PBEsol predicts that LuNbO4 [P21/c] (remark: doubtful) has an electron effective mass of 0.66 electron masses.
r2SCAN predicts that Mg4SnS4Te [R3m] (remark: doubtful) has an electron effective mass of 1.20 electron masses.
LAK gives CsLaSe2 [R-3m] an electron effective mass of 0.56 electron masses.
vdW-DF2 predicts that Mg3PBr3 [Pm] has an electron effective mass of 0.26 electron masses.
r²SCAN+D3(BJ) gives Bi2TaNbO8 [C2] an electron effective mass of 1.40 electron masses.
mBEEF predicts that NaKS [P4/nmm] has an electron effective mass of 0.35 electron masses.
r²SCAN-L gives CsRbCaClI3 [Imm2] an electron effective mass of 0.38 electron masses.
N12 predicts that Mg2CdZnO4 [R-3m] has an electron effective mass of 0.30 electron masses.
rVV10 predicts that LaBrI2 [Cmcm] has an electron effective mass of 1.86 electron masses.
MVS predicts that Cs3Ag3Sb2 [R-3m] has an electron effective mass of 0.43 electron masses.
HSEsol gives Ba2AlAsO6 [Fm-3m] an electron effective mass of 0.26 electron masses.
PBEsol predicts that Ag2AlGaSSe3 [P1] has an electron effective mass of 0.11 electron masses.
r2SCAN predicts that MgAg2GeSSe3 [Cm] has an electron effective mass of 0.15 electron masses.
PBEsol gives RbKAuP [P2_1/m] an electron effective mass of 0.28 electron masses.
PBEsol+D3 predicts that BaPbF4 [P4/mmm] has an electron effective mass of 0.52 electron masses.
PBEsol gives Ca2Al3InO8 [Pm] an electron effective mass of 0.41 electron masses.